First-principles data

crystal & symmetry & case & method & remark & defect formation energy [eV] \\
\hline
trigonal Sn$_{4}$PtS$_{9}$Se & P3m1 & neutral Sn antisite on the S site (Sn$_{\mathrm{S}}$) (site 5 of 9), 45-atom cell, μ$_{i}$ = μ$_{i}$(pure element) & PET-OMat-S+D3(BJ) (machine-learned potential) & - & 1.64 \\
Ag2SbTe2Se & Cm & neutral Se-on-Ag antisite, 36-atom cell, from the pure elements & DFT-PBEsol & - & 0.32 \\
hexagonal Mg$_{3}$Y$_{3}$CuSi$_{2}$ & P-62m & neutral Mg antisite on the Si site (Mg$_{\mathrm{Si}}$), 27-atom cell, μ$_{i}$ = μ$_{i}$(pure element) & OFR2 & doubtful: it includes the strain energy of another functional's geometry & 2.41 \\
rhombohedral Al$_{5}$P$_{2}$Sb$_{3}$ & R3m & neutral vacant Sb site (Va$_{\mathrm{Sb}}$) (site 1 of 3), 70-atom cell, μ$_{i}$ = μ$_{i}$(pure element) & DFT (r2SCAN) & doubtful & 3.34 \\
rhombohedral Ca$_{2}$Mg$_{3}$Zn & R-3m & neutral vacant Mg site (Va$_{\mathrm{Mg}}$), 24-atom cell, μ$_{i}$ = μ$_{i}$(pure element) & DFT (r2SCAN) & doubtful & 1.01 \\
monoclinic Pb$_{4}$Cd$_{3}$SnSe$_{8}$ & Pm & neutral interstitial Sn (Sn$_{\mathrm{i}}$), 32-atom cell, μ$_{i}$ = μ$_{i}$(pure element) & DFT (LDA) & doubtful: it includes the strain energy of another functional's geometry & 0.58 \\
In6AlP6As & R3m & neutral P vacancy (site 2 of 6), 42-atom cell, from the pure elements & hybrid DFT (HSE06) & doubtful: it includes the strain energy of another functional's geometry & 3.03 \\
ZrTiZn4 & F-43m & neutral Zr vacancy, 24-atom cell, from the pure elements & AM05 & doubtful: it includes the strain energy of another functional's geometry & 3.50 \\
monoclinic Ag$_{7}$Cu$_{2}$ & C2/m & neutral vacant Ag site (Va$_{\mathrm{Ag}}$) (site 3 of 4), Cu-rich limit, 36-atom supercell & r²SCAN+SOC & doubtful: it includes the strain energy of another functional's geometry & 1.03 \\
tetragonal SrTeO$_{4}$ & I4$_{1}$/a & neutral vacant Sr site (Va$_{\mathrm{Sr}}$), 24-atom cell, μ$_{i}$ = μ$_{i}$(pure element) & MACE-MPA-0 (machine-learned potential) & - & 9.97 \\
monoclinic Li$_{2}$CaThTe$_{4}$ & P2/m & neutral vacant Li site (Va$_{\mathrm{Li}}$) (site 1 of 2), 32-atom cell, μ$_{i}$ = μ$_{i}$(pure element) & hybrid DFT (HSE06) & doubtful: it includes the strain energy of another functional's geometry & 2.79 \\
tetragonal Sr$_{2}$Pd$_{3}$AuGa$_{4}$ & P-4m2 & neutral vacant Sr site (Va$_{\mathrm{Sr}}$), 30-atom cell, μ$_{i}$ = μ$_{i}$(pure element) & hybrid DFT (HSE06) & doubtful: it includes the strain energy of another functional's geometry & 3.10 \\
CaLaTi2O6 & R32 & neutral Ti vacancy, 40-atom cell, from the pure elements & DFT (r2SCAN) & doubtful: it includes the strain energy of another functional's geometry & 3.80 \\
triclinic Cd$_{7}$HgS$_{4}$Se$_{4}$ & P1 & neutral vacant Se site (Va$_{\mathrm{Se}}$) (site 2 of 4), 32-atom cell, μ$_{i}$ = μ$_{i}$(pure element) & rev-vdW-DF2 & doubtful: it includes the strain energy of another functional's geometry & 2.39 \\
hexagonal Zr$_{4}$AsN$_{2}$S & P-6m2 & neutral interstitial N (N$_{\mathrm{i}}$), 32-atom cell, μ$_{i}$ = μ$_{i}$(pure element) & hybrid DFT (HSE06) & doubtful: it includes the strain energy of another functional's geometry & 2.77 \\
Y6SbTe3S2 & C2/m & neutral Y interstitial, 36-atom cell, from the pure elements & MACE-MPA-0 (machine-learned potential) & - & 3.97 \\
trigonal Ta$_{3}$Mn$_{7}$FeAl & P3m1 & neutral Al antisite on the Ta site (Al$_{\mathrm{Ta}}$) (next to 3 Al, 3 Fe, 9 Mn and 1 Ta), 36-atom cell, μ$_{i}$ = μ$_{i}$(pure element) & r²SCAN+rVV10 & doubtful: it includes the strain energy of another functional's geometry & 0.71 \\
monoclinic Ge$_{7}$Si$_{3}$C$_{4}$ & Cm & neutral interstitial Ge (Ge$_{\mathrm{i}}$), 42-atom cell, μ$_{i}$ = μ$_{i}$(pure element) & DFT-PBEsol & - & 0.96 \\
hexagonal Lu$_{5}$Tl$_{3}$ & P6$_{3}$/mcm & neutral vacant Lu site (Va$_{\mathrm{Lu}}$) (8-fold site), Tl-rich limit, 32-atom supercell & DFT-PBEsol & - & 1.77 \\
ZrFeGa5 & P4/mmm & neutral Ga vacancy (12-fold site), 28-atom cell, from the pure elements & hybrid DFT (HSE06) & doubtful: it includes the strain energy of another functional's geometry & 1.09 \\
rhombohedral Na$_{2}$SrPbCl$_{6}$ & R3 & neutral Na antisite on the Sr site (Na$_{\mathrm{Sr}}$), 40-atom cell, μ$_{i}$ = μ$_{i}$(pure element) & DFT (r2SCAN) & - & 4.86 \\
monoclinic GaAl$_{3}$Sb$_{4}$ & Cc & neutral vacant Al site (Va$_{\mathrm{Al}}$) (site 3 of 3), 32-atom cell, μ$_{i}$ = μ$_{i}$(pure element) & r²SCAN+SOC & doubtful: it includes the strain energy of another functional's geometry & 2.87 \\
trigonal Al$_{2}$WO$_{6}$ & P-31m & neutral vacant Al site (Va$_{\mathrm{Al}}$), 27-atom cell, μ$_{i}$ = μ$_{i}$(pure element) & DFT (r2SCAN) & - & 12.37 \\
monoclinic Ga$_{4}$AsSb$_{3}$ & Cm & neutral vacant Ga site (Va$_{\mathrm{Ga}}$) (site 3 of 6), 32-atom cell, μ$_{i}$ = μ$_{i}$(pure element) & r²SCAN+D3(BJ) & doubtful: it includes the strain energy of another functional's geometry & 2.53 \\
Y4AsTe3 & Cmmm & neutral Te vacancy (site 2 of 2), 32-atom cell, from the pure elements & r²SCAN+D3(BJ)-ATM+SOC & doubtful: it includes the strain energy of another functional's geometry & 4.03 \\
orthorhombic BaMgSi & Pnma & neutral vacant Si site (Va$_{\mathrm{Si}}$), 24-atom cell, μ$_{i}$ = μ$_{i}$(pure element) & DFT-PBEsol & - & 1.87 \\
monoclinic Ba$_{2}$Sn$_{3}$S$_{8}$ & C2/m & neutral vacant Sn site (Va$_{\mathrm{Sn}}$) (site 2 of 2), 26-atom cell, μ$_{i}$ = μ$_{i}$(pure element) & hybrid DFT (HSE06) & - & 2.24 \\
rhombohedral Ga$_{6}$PAs$_{5}$ & R3 & neutral vacant Ga site (Va$_{\mathrm{Ga}}$) (site 3 of 4), 24-atom cell, μ$_{i}$ = μ$_{i}$(pure element) & DFT-PBEsol & doubtful & 3.28 \\
monoclinic YAu$_{6}$Al & C2/m & neutral Au antisite on the Y site (Au$_{\mathrm{Y}}$), 32-atom cell, μ$_{i}$ = μ$_{i}$(pure element) & GAM & doubtful: it includes the strain energy of another functional's geometry & 1.78 \\
trigonal SnSi$_{5}$C$_{2}$Ge$_{4}$ & P3m1 & neutral vacant Ge site (Va$_{\mathrm{Ge}}$) (site 2 of 4), 36-atom cell, μ$_{i}$ = μ$_{i}$(pure element) & hybrid DFT (HSE06) & doubtful: it includes the strain energy of another functional's geometry & 2.95 \\
monoclinic KTaO$_{3}$ & C2/c & neutral vacant Ta site (Va$_{\mathrm{Ta}}$) (6-fold site), 40-atom cell, μ$_{i}$ = μ$_{i}$(pure element) & PET-OMat-S (machine-learned potential) & - & 11.40 \\
trigonal TaNb$_{2}$Fe$_{8}$Al & P3m1 & neutral vacant Nb site (Va$_{\mathrm{Nb}}$) (next to 1 Al, 12 Fe and 3 Ta), 36-atom cell, μ$_{i}$ = μ$_{i}$(pure element) & DFT-PBEsol & - & 3.61 \\